Calculated properties

HISS gives interstitial H near the a-ZrO2/a-Al2O3 interface (5.8 Å into the amorphous ZrO2 from interface 2, bonded to 1 O at charge +1, bonded to 2 Zr at charge -1) (remark: one site in one model; the H stays a proton, with its electrons on the stack's own atoms; the same calculation in HSE06 missed its lab check) a disproportionation energy U_eff for 2 D^q → D^(q+1) + D^(q−1), q = 0 of -1.27 eV. r2SCAN gives nitrogen incorporated in place of oxygen in an amorphous In-Ga-O network (In-to-Ga ratio of 3 to 1) (at an O site originally bonded to In at 2.14 Å, In at 2.19 Å, In at 2.28 Å) (remark: a learned potential made the glass; not checked against measurements, and a related check on crystals missed; a single hole may be bound too weakly; one site in one model) an effective electron correlation energy (U) of -0.09 eV. HISS predicts that the peroxide state of self-trapped holes (charge +2) in amorphous In-Zn oxide with cation ratio In:Zn = 2:1 (on atoms within a few Å of an O site at the top of the valence band, originally bonded to Zn at 1.88 Å, Zn at 1.90 Å, In at 2.05 Å) (remark: a learned potential made the glass; not checked against measurements, and a related check on crystals missed; a single hole may be bound too weakly; one site in one model; includes a lasting rearrangement of the glass; a lower form of another sort isn't counted) has an effective electron correlation energy (U) of -1.11 eV. r2SCAN gives nitrogen incorporated in place of oxygen in an amorphous In-Zn-O network (In-to-Zn ratio of 1 to 2) (at an O site originally bonded to Zn at 1.88 Å, Zn at 1.92 Å, Zn at 1.94 Å, Zn at 2.12 Å) (remark: a learned potential made the glass; not checked against measurements, and a related check on crystals missed; a single hole may be bound too weakly; one site in one model; in a larger cell the conduction band may take its electrons) an effective electron correlation energy (U) of 0.58 eV. r2SCAN gives interstitial O2 in amorphous Ga-Zn-O (Ga:Zn = 5:1) (at a site beside a void where it rests at charge 0 as a triplet O2 molecule, with O bonded to Zn at 2.46 Å, and O bonded to no metal) (remark: a learned potential made the glass; not checked against measurements, and a related check on crystals missed; one site in one model) an effective electron correlation energy (U) of 0.15 eV. HISS gives a near-interfacial H_i defect in a heterostructure of HfO2/SiO2 on Si0.5Ge0.5(001) epitaxially strained to Si (0.3 Å into the Si0.5Ge0.5 from interface 1, the upper (001) face of Si0.5Ge0.5 against SiO2, bonded to 1 Ge + 1 Si at charge +1, bonded to 1 Si at charge -1) (remark: one site in one model; a lower state of another sort isn't counted; the same calculation in HSE06 missed its lab check) a disproportionation energy U_eff for 2 D^q → D^(q+1) + D^(q−1), q = 0 of -0.15 eV. DD-PBE0 gives interstitial O in amorphous In-Zn oxide (In:Zn = 1:3) (at a site where it rests at charge 0 as a peroxide ion, with O bonded to Zn at 1.98 Å, Zn at 2.04 Å, Zn at 2.42 Å, and O bonded to Zn at 1.98 Å, Zn at 2.04 Å) (remark: a learned potential made the glass; not checked against measurements, and a related check on crystals missed; a single hole may be bound too weakly; one site in one model) an effective electron correlation energy (U) of -1.56 eV. DD-PBE0 predicts that amorphous indium zinc oxide (In:Zn = 5:1 in atomic ratio) with interstitial oxygen (at a site where it rests at charge 0 as a peroxide ion, with O bonded to In at 2.16 Å, In at 2.24 Å, and O bonded to In at 2.16 Å, In at 2.28 Å) (remark: a learned potential made the glass; not checked against measurements, and a related check on crystals missed; a single hole may be bound too weakly; one site in one model; includes a lasting rearrangement of the glass) has an effective electron correlation energy (U) of -0.89 eV.